First-principles data

monoclinic Ca2ZrVO6 (C2/m, no. 12) was studied in r²SCAN+U, where its CBM effective mass equals 1.20 mₑ. rhombohedral YScSe3 (R3c, no. 161) was studied in r²SCAN+rVV10, where its CBM effective mass equals 1.80 mₑ. Within r²SCAN+rVV10, monoclinic C3H2K2O5 (P2_1/c, no. 14) is found to have a CBM effective mass of 4.60 mₑ. Within DFT-r2SCAN, orthorhombic Ca2MnTcN4 (Pmmn, no. 59) is found to have a CBM effective mass of 0.85 mₑ. In2S3 (Cc) was studied in r²SCAN+rVV10, where its CBM effective mass equals 0.23 mₑ. AuSiAs (C2) was studied in DFT-r2SCAN, where its CBM effective mass equals 0.35 mₑ. monoclinic NaInAs2O7 (C2/c, no. 15) was studied in DFT-r2SCAN, where its CBM effective mass equals 0.40 mₑ. Within DFT-r2SCAN, monoclinic LaAlSe2 (Pm, no. 6) is found to have a CBM effective mass of 0.49 mₑ. monoclinic C12H18N4O6 (P2_1/c, no. 14) was studied in r²SCAN+rVV10, where its CBM effective mass equals 7.90 mₑ. C13H14N2O2S (P21) was studied in r²SCAN+rVV10, where its CBM effective mass equals 2.40 mₑ. Within DFT-r2SCAN, rhombohedral K2GeTeO6 (R3, no. 146) is found to have a CBM effective mass of 0.52 mₑ. rhombohedral ordered Hg0.25Cd0.75Cl2 (R-3m, no. 166) was studied in r²SCAN+rVV10, where its CBM effective mass equals 0.50 mₑ. Within DFT-r2SCAN, tetragonal NdHO (P4/nmm, no. 129) is found to have a CBM effective mass of 0.53 mₑ. monoclinic Rb3Ce2AcSe6 (C2/m, no. 12) was studied in r²SCAN+rVV10, where its CBM effective mass equals 27.00 mₑ. monoclinic HoSbO4 (P2_1/c, no. 14) was studied in DFT-r2SCAN, where its CBM effective mass equals 0.51 mₑ. Within DFT-r2SCAN, trigonal Cs3ScTa2O8 (P-3m1, no. 164) is found to have a CBM effective mass of 1.40 mₑ. Within DFT-r2SCAN, BaLaCuO4 (I4mm) is found to have a CBM effective mass of 3.10 mₑ. Within r²SCAN+rVV10, V2Te3 (C2/m) is found to have a CBM effective mass of 4.20 mₑ. Within r²SCAN+rVV10, monoclinic ScPuBr5 (P2_1/m, no. 11) is found to have a CBM effective mass of 5.40 mₑ. Within DFT-r2SCAN, monoclinic KCoMoS3 (P2_1/m, no. 11) is found to have a CBM effective mass of 3.30 mₑ. Within DFT-r2SCAN, orthorhombic LiGaSiO4 (Pna2_1, no. 33) is found to have a CBM effective mass of 0.49 mₑ. monoclinic TlSr2NbO6 (P2_1/c, no. 14) was studied in DFT-r2SCAN, where its CBM effective mass equals 0.46 mₑ. trigonal HgNp(SO4)2 (P-3m1, no. 164) was studied in r²SCAN+rVV10, where its CBM effective mass equals 6.50 mₑ. triclinic C6H24Ba2N2NiO24 (P-1, no. 2) was studied in r²SCAN+U+rVV10, where its CBM effective mass equals 42.00 mₑ.